crystal & space group & system & observed & functional & remark & conduction-band effective mass [mₑ] \\
\hline
potassium trifluorostannate(II) & Pm$\bar{3}$m, No. 221 & - & - & DFT (PBE) & doubtful & 0.39 \\
MgPb$_{2}$Zn$_{3}$Se$_{6}$ & P31m, No. 157 & - & - & DFT (PBE) & - & 0.39 \\
InGa$_{5}$P$_{6}$ & Cm, No. 8 & - & - & DFT (PBEsol) & - & 0.12 \\
Zn2HfSnO6 & R3 & - & - & DFT (r2SCAN) & - & 0.30 \\
ordered Ge$_{0.25}$Si$_{0.75}$O$_{2}$ & C2/m, No. 12 & +1.5% equibiaxial strain in (100), other strain components zero & - & DFT (PBEsol) & - & 0.40 \\
cubic perovskite CsCdF3 & Pm-3m & +2.4% uniaxial strain along [001] & - & DFT (PBE) & - & 0.41 \\
GeSc$_{3}$SbSe$_{7}$ & P3m1, No. 156 & - & - & rVV10 & doubtful & 1.46 \\
Sc$_{3}$InGaN$_{5}$ & R3m, No. 160 & - & - & revTPSS & - & 0.51 \\
YScInN$_{3}$ & Imm2, No. 44 & - & - & DFT (PBEsol) & - & 0.38 \\
Cd$_{3}$S$_{2}$Se & P3m1, No. 156 & -3% equibiaxial strain in (10$\bar{1}$0), other strain components zero & - & DFT (PBEsol) & - & 0.10 \\
orthorhombic Mg2Cd2SSeTe2 & #25 & +1% equibiaxial strain in (001) & - & DFT (PBE) & - & 0.14 \\
vacancy-ordered double perovskite Cs2SnCl6 & Fm-3m & - & - & DFT (PBEsol) & - & 0.54 \\
SnSi5C6 & P3m1 & - & - & DFT (LDA) & - & 0.45 \\
cubic PTO & Pm$\bar{3}$m, No. 221 & at 12 GPa & - & GLLB-SC & - & 0.82 \\
Cd$_{2}$HgS$_{2}$Se & Imm2, No. 44 & - & - & DFT (PBEsol) & doubtful: the gap is so narrow that the bands may be inverted & 0.03 \\
BiAsCr$_{2}$O$_{6}$ & R3, No. 146 & - & - & DFT (PBE) & - & 0.93 \\
Ga$_{4}$Al$_{2}$P$_{3}$As$_{3}$ & P3m1, No. 156 & uniaxial [11$\bar{2}$0] strain of -0.5% & - & r2SCAN+D3(BJ) & doubtful & 0.15 \\
ordered Sc$_{0.6}$In$_{0.4}$N & I4/mmm, No. 139 & - & - & DFT (PBE) & - & 0.27 \\
marcasite-type RuAs2 & Pnnm & - & - & DFT (PBEsol) & - & 0.73 \\
Be$_{2}$MgZn$_{2}$O$_{5}$ & Cm, No. 8 & +3% biaxial strain parallel to (001) & - & DFT (PBEsol) & - & 0.35 \\
InSi$_{2}$TaO$_{8}$ & I$\bar{4}$m2, No. 119 & - & - & revTPSS & - & 1.41 \\
hexagonal boron nitride & - & - & - & LDA (VWN) & - & 0.51 \\
HfSnS$_{3}$Se & P3m1, No. 156 & - & - & r2SCAN+rVV10 & - & 0.44 \\
ordered AlAs$_{0.5}$Sb$_{0.5}$ & R3m, No. 160 & +0.8% biaxial strain parallel to (0001) & - & PBE+D3 & - & 0.09 \\
ordered GeS$_{0.5}$Se$_{0.5}$ & - & two-dimensional crystal, ε$_{biax}$ = +2.4% in plane & - & DFT (LDA) & doubtful & 0.22 \\
In$_{4}$GaAl$_{2}$P$_{7}$ & R3m, No. 160 & uniaxial [0001] strain of -1% & - & DFT (PBEsol) & - & 0.13 \\
Ca$_{4}$GeN$_{4}$ & P2$_{1}$/c, No. 14 & +1.5% biaxial strain parallel to (010) & - & r2SCAN+D3(BJ)-ATM & - & 0.37 \\
cubic barium zirconate & Pm$\bar{3}$m, No. 221 & - & - & DFT (PBE) & - & 0.50 \\
ordered W$_{0.75}$Mo$_{0.25}$S$_{2}$ & Imm2, No. 44 & - & - & PBE+D3(BJ) & doubtful & 0.55 \\
CdCl2 & R-3m & - & - & PBE+D3 & - & 0.38 \\
24R-silicon carbide & R3m, No. 160 & +1% biaxial strain parallel to (0001) & unstrained SiC (alpha, wurtzite, P63mc): electron mass = 0.6 m_e (300 K) & mBJ & - & 0.48 \\
lithium metasilicate & Cmc2$_{1}$, No. 36 & -1.6% biaxial strain parallel to (100) & - & DFT (LDA) & - & 0.58 \\